Calculated properties

Calculations on tetragonal B₅PAs₂Sb₂ [I-4m2, #119] with HSE yield a calculated E_g (direct) of 1.188 eV and a hole effective mass (harmonic mean over directions) of 0.233 mₑ. Calculations on Cr2Ni2AgAu3 [Fmmm] with r²SCAN+rVV10 yield an E_f of 0.09 eV atom⁻¹. Calculations on monoclinic GaB₅N₃As₃ [Cm, #8] (on the lattice of GaB5N3P3) with GGA-PBEsol yield a calculated band gap of 0.00 eV. Calculations on tetragonal YPtPO [P4/nmm, #129] with LDA (VWN) yield a density of electronic states g(E) within roughly 0.2 eV on either side of the Fermi level of 0.369 states/eV per atom. Calculations on orthorhombic PbO₂ [Pnma, #62] (-0.75% biaxial strain in the (010) plane) with GGA-PBEsol (remark: doubtful: the average over energy may be far from the value at the Fermi level itself, and can even change the other way) yield a density of electronic states g(E) within roughly 0.4 eV on either side of the Fermi level of 0.562 states/eV per atom. Calculations on hexagonal BaAg₂Sn₃ [P6/mmm, #191] with v2-sregTM yield a density of electronic states g(E) within roughly 0.2 eV on either side of the Fermi level of 0.424 states/eV per atom. Calculations on tetragonal MgLa₃Ce₃Sn [P-4m2, #115] with MS-PBEl yield a total magnetic moment per atom of 0.55 μB per atom. With r²SCAN, we obtain for tetragonal CrZn₃ [I4/mmm, #139] (spins alternating (001) planes) a cell volume per atom of 14.4 Å3/atom. With r²SCAN, we obtain for rhombohedral Ti₃MoSi₄C₈ [R3m, #160] a lattice parameter a of 3.163 Å, a cell parameter along the c axis of 64.72 Å, a volumetric mass density of 3.981 g cm⁻³, an average nearest-neighbour interatomic distance of 1.934 Å, a shortest Si–neighbor distance in the first coordination shell of 1.881 Å and a distance from silicon to the furthest atom in its first coordination sphere of 1.952 Å. With PBE0, we obtain for tetragonal Mg₂LiAlSe₄ [I-42m, #121] a calculated band gap of 4.51 eV. With OFR2, we obtain for CrTa4ZrB6 [P2/m] an E_f of -0.49 eV atom⁻¹. Calculations on tetragonal Nb₂Ir₃ [I4/mmm, #139] with PET-OMat-S (machine-learned potential) yield an E_f of -0.35 eV atom⁻¹. Calculations on monoclinic In₃TiCu₂O₆ [C2/m, #12] with GGA-PBEsol (remark: doubtful) yield an E_f of -1.23 eV atom⁻¹. Calculations on CCl3F3Sn [C2/m] with HSE06+D3 yield a calculated E_g (direct) of 5.472 eV. Calculations on tetragonal Ta₃Nb₂Rh [P4/mmm, #123] with r²SCAN yield a cell volume per atom of 17.3 Å3/atom. Calculations on tetragonal SnCdTeSe [P4/mmm, #123] with r²SCAN yield a volumetric mass density of 6.568 g cm⁻³, an average nearest-neighbour interatomic distance of 2.960 Å, a lattice parameter a of 4.323 Å, a cell parameter along the c axis of 5.921 Å and a mean distance d_avg of the 6 nearest atoms from the Sn site of 3.025 Å. Calculations on trigonal Fr₂ZrH₆ [P-3m1, #164] with TASK yield a hole effective mass (harmonic mean over directions) of 1.294 mₑ. With PBEsol+SOC, we obtain for UBiTe [P4/nmm] (+3% biaxial strain in the (001) plane) a density of electronic states g(E) within roughly 0.2 eV on either side of the Fermi level of 1.866 states/eV per atom, a largest single-site spin moment (m_max) of 2.105 μB and a largest orbital moment magnitude on any atom of 3.408 μB. With GW (G0W0@r²SCAN), we obtain for Pb3CdS2Se2 [R3m] (-1.5% biaxial strain in the (11-20) plane) a calculated band gap of 0.98 eV. With DD-r²SCANH, we obtain for cubic SeF₆ [Im-3m, #229] (at 6 GPa) a calculated E_g (direct) of 11.16 eV. Calculations on tetragonal TaPt₆Sn [P4/mmm, #123] with r²SCAN yield an elastic tensor component C33 of 318.2 GPa, an elastic tensor component C44 of 59.26 GPa, a ν (Hill average) of 0.360, an aggregate compressional wave velocity V_P of 4.187 km s⁻¹, an isotropic aggregate V_S of 1.956 km s⁻¹ and a Debye temperature Θ_D from the average sound velocity of 260.1 K. With SOGGA, we obtain for orthorhombic NiFe₆Ge₆ [Immm, #71] a total magnetic moment per atom of 0.76 μB per atom. Calculations on LaAg2Zn [C2/c] with PET-OMat-S (machine-learned potential) yield an E_f of -0.29 eV atom⁻¹. With HSE, we obtain for tetragonal Ba₄Bi₂S [I4/mmm, #139] (at 3 GPa) a calculated E_g (direct) of 1.089 eV and a hole effective mass (harmonic mean over directions) of 0.494 mₑ.